When MnRhPdGe (No. 119) is calculated with DFT-r2SCAN, the field gradient Vzz (Mn) is 0.64 ×10²¹ V/m², the field gradient's asymmetry (Mn) is 0.00, the quadrupole coupling size (Mn) is 5.11 MHz, the highest NQR line (Mn) is 1.53 MHz, the field gradient Vzz (Rh) is 0.37 ×10²¹ V/m² and the field gradient's asymmetry (Rh) is 0.87.
We ran DFT-r2SCAN on V₁₃Mo₂ (No. 2) and found that its field gradient Vzz (Mo) is 2.70 ×10²¹ V/m², its field gradient's asymmetry (Mo) is 0.72, its quadrupole coupling size (Mo) is 1.44 MHz and its highest NQR line (Mo) is 0.398 MHz.
When SrCaNiGa (No. 160) is calculated with r2SCAN+rVV10, the field gradient Vzz (Ga) is 8.47 ×10²¹ V/m², the field gradient's asymmetry (Ga) is 0.00, the quadrupole coupling size (Ga) is 35.0 MHz and the highest NQR line (Ga) is 17.5 MHz.
We ran r2SCAN+rVV10 on LiTl₂LaBr₆ (No. 14) and found that its field gradient Vzz (La) is -1.44 ×10²¹ V/m², its field gradient's asymmetry (La) is 0.88, its quadrupole coupling size (La) is 7.16 MHz and its highest NQR line (La) is 1.41 MHz.
When Cr₃Rh₄Si (No. 139) is calculated with DFT-r2SCAN, the field gradient Vzz (Rh) is 2.64 ×10²¹ V/m², the field gradient's asymmetry (Rh) is 0.46 and the field gradient Vzz (Si) is 0.00 ×10²¹ V/m².
We ran r2SCAN+rVV10 on CuC10N3H9Cl2 (C2) and found that its field gradient Vzz (Cu) is -12.6 ×10²¹ V/m², its field gradient's asymmetry (Cu) is 0.16, its quadrupole coupling size (Cu) is 67.1 MHz, its highest NQR line (Cu) is 33.7 MHz, its field gradient Vzz (Cl) is 12.1 ×10²¹ V/m² and its field gradient's asymmetry (Cl) is 0.16.
When BaAu4Ga (C2/m) is calculated with DFT-r2SCAN, the field gradient Vzz (Ba) is -4.36 ×10²¹ V/m², the field gradient's asymmetry (Ba) is 0.29, the quadrupole coupling size (Ba) is 24.9 MHz, the highest NQR line (Ba) is 12.6 MHz, the field gradient Vzz (Ga) is -5.88 ×10²¹ V/m² and the field gradient's asymmetry (Ga) is 0.25.
When Ca₂MgRh₄Ge₃ (No. 115) is calculated with DFT-r2SCAN, the field gradient Vzz (Ca) is 0.95 ×10²¹ V/m², the field gradient's asymmetry (Ca) is 0.05, the quadrupole coupling size (Ca) is 0.934 MHz, the highest NQR line (Ca) is 0.200 MHz, the field gradient Vzz (Mg) is 0.27 ×10²¹ V/m² and the field gradient's asymmetry (Mg) is 0.00.